Simulation summary

Within PBEsol+DMFT, tetragonal MnFe2Ni in P4mm, no. 99 is found to have a largest lasting moment of a d shell in the paramagnet of 1.381 μB, a largest instantaneous moment of a d shell of 2.300 μB and a mass enhancement of the quasiparticles of 2.518. H on the O site (next to 2 As and 1 Ru) in tetragonal RuAsO4 in I41md, no. 109 (substituted fraction x = 1/16) was studied in PBEsol+DMFT, where its largest lasting moment of a d shell in the paramagnet equals 0.842 μB and its largest instantaneous moment of a d shell equals 1.556 μB. tetragonal NiZrGeAs (100) in P4/nmm, no. 129 (3.7 Å thick film) was studied in PBEsol+DMFT, where its largest lasting moment of a d shell in the paramagnet equals 0.040 μB, its largest instantaneous moment of a d shell equals 1.011 μB and its mass enhancement of the quasiparticles equals 1.082. Within PBEsol+DMFT, tetragonal Mn2IrCo2PtAl2 in P-4m2, no. 115 is found to have a largest lasting moment of a d shell in the paramagnet of 3.583 μB and a largest instantaneous moment of a d shell of 3.741 μB. Within PBEsol+DMFT, Ni on the Zn site in tetragonal copper zinc tin sulphide in I-4, no. 82 (substituted fraction x = 1/4) is found to have a largest lasting moment of a d shell in the paramagnet of 0.685 μB and a largest instantaneous moment of a d shell of 1.040 μB. cubic Mn3Ir in Pm-3m, no. 221 was studied in PBEsol+DMFT, where its largest lasting moment of a d shell in the paramagnet equals 0.968 μB, its largest instantaneous moment of a d shell equals 2.262 μB and its mass enhancement of the quasiparticles equals 2.200. Within PBEsol+DMFT, NiAgSe3 in C2/m is found to have a largest lasting moment of a d shell in the paramagnet of 0.128 μB, a largest instantaneous moment of a d shell of 1.073 μB and a mass enhancement of the quasiparticles of 1.222. Within PBEsol+DMFT, rhombohedral Sc2Co3Al in R-3m, no. 166 is found to have a largest lasting moment of a d shell in the paramagnet of 0.258 μB and a largest instantaneous moment of a d shell of 1.434 μB. Within PBEsol+DMFT, As on the P site in monoclinic H2MnPCO6 in C2/m, no. 12 (substituted fraction x = 1/4) is found to have a largest lasting moment of a d shell in the paramagnet of 4.873 μB and a largest instantaneous moment of a d shell of 4.886 μB. Within PBEsol+DMFT, tetragonal ZrCo4P2 in P42/mnm, no. 136 is found to have a largest lasting moment of a d shell in the paramagnet of 0.246 μB, a largest instantaneous moment of a d shell of 1.415 μB and a mass enhancement of the quasiparticles of 1.419. The (100) surface of Fe5Co4 in I4/mmm (8.4 Å film) was studied in PBEsol+DMFT, where its largest lasting moment of a d shell in the paramagnet equals 2.711 μB and its largest instantaneous moment of a d shell equals 2.879 μB. Within PBEsol+DMFT, hexagonal GdPdAl (10-10) (6.2 Å thick film) is found to have a largest lasting moment of a d shell in the paramagnet of 0.000 μB, a largest instantaneous moment of a d shell of 0.732 μB and a mass enhancement of the quasiparticles of 1.002. Within PBEsol+DMFT, RuOsPO5 in C2/c is found to have a largest lasting moment of a d shell in the paramagnet of 0.032 μB, a largest instantaneous moment of a d shell of 1.047 μB and a mass enhancement of the quasiparticles of 1.033. Within PBEsol+DMFT, Na on the Cu site in 2H-YCuO2 in P63/mmc, no. 194 (substituted fraction x = 1/8) is found to have a largest lasting moment of a d shell in the paramagnet of 0.006 μB and a largest instantaneous moment of a d shell of 0.387 μB. tetragonal MnAlSi (001) in P4/nmm, no. 129 (11.4 Å thick film) was studied in PBEsol+DMFT, where its largest lasting moment of a d shell in the paramagnet equals 1.550 μB, its largest instantaneous moment of a d shell equals 2.354 μB and its mass enhancement of the quasiparticles equals 3.270. tetragonal SrCoNiP2 in I-4m2, no. 119 was studied in PBEsol+DMFT, where its largest lasting moment of a d shell in the paramagnet equals 0.306 μB, its largest instantaneous moment of a d shell equals 1.411 μB and its mass enhancement of the quasiparticles equals 1.330.